{"formula": "IrHfLiGe", "sg": "F-43m, No. 216", "case": "lattice parameters set to LiHfIrSi values", "xc": "DFT (PBEsol)", "remark": "without LO-TO splitting", "highest phonon wavenumber at q = 0 (without LO–TO splitting) [cm^-1]": 415}
{"formula": "Ba3P2O2Se6", "sg": "P-3m1, No. 164", "xc": "DFT (PBEsol)", "remark": "without LO-TO splitting", "highest phonon wavenumber at q = 0 (without LO–TO splitting) [cm^-1]": 1051}
{"formula": "WC-type NbN", "sg": "P-6m2", "case": "at 5 GPa", "xc": "DFT (PBEsol)", "remark": "without LO-TO splitting", "highest phonon wavenumber at q = 0 (without LO–TO splitting) [cm^-1]": 566}
{"formula": "O1-NiO2", "sg": "P-3m1, No. 164", "case": "-1.6% strain applied along the [1-100] axis", "xc": "SevenNet-0+D3(BJ) (machine-learned potential)", "remark": "without LO-TO splitting", "highest phonon wavenumber at q = 0 (without LO–TO splitting) [cm^-1]": 534}
{"formula": "IrMo", "sg": "P4/mmm, No. 123", "xc": "PET-OMAD-S (machine-learned potential)", "remark": "without LO-TO splitting", "highest phonon wavenumber at q = 0 (without LO–TO splitting) [cm^-1]": 177}
{"formula": "MoB3", "sg": "R-3m, No. 166", "case": "ε_biax = +1.6% in the (0001) plane", "xc": "HSE06 hybrid DFT", "remark": "without LO-TO splitting", "highest phonon wavenumber at q = 0 (without LO–TO splitting) [cm^-1]": 922}
{"formula": "zinc blende MgSe", "case": "ε_biax = +0.75% in the (111) plane", "xc": "HSE06 hybrid DFT", "remark": "without LO-TO splitting", "highest phonon wavenumber at q = 0 (without LO–TO splitting) [cm^-1]": 269}
{"formula": "PdCaSi", "sg": "P4/nmm, No. 129", "xc": "MACE-MPA-0 (machine-learned potential)", "remark": "without LO-TO splitting", "highest phonon wavenumber at q = 0 (without LO–TO splitting) [cm^-1]": 252}
{"formula": "1T-PtSe2", "sg": "P-3m1, No. 164", "xc": "rVV10", "remark": "without LO-TO splitting", "highest phonon wavenumber at q = 0 (without LO–TO splitting) [cm^-1]": 206}
{"formula": "AgLaCaS3", "sg": "P2_1/m, No. 11", "xc": "DFT (PBEsol)", "remark": "without LO-TO splitting", "highest phonon wavenumber at q = 0 (without LO–TO splitting) [cm^-1]": 289}
{"formula": "AlNiFeTi", "sg": "F-43m, No. 216", "case": "ε_biax = +4.5% in the (001) plane", "xc": "DFT (PBEsol)", "remark": "without LO-TO splitting", "highest phonon wavenumber at q = 0 (without LO–TO splitting) [cm^-1]": 373}
{"formula": "TaSrP2O8", "sg": "C2/m, No. 12", "case": "ε_biax = +1% in the (001) plane", "xc": "DFT (PBEsol)", "remark": "without LO-TO splitting", "highest phonon wavenumber at q = 0 (without LO–TO splitting) [cm^-1]": 1174}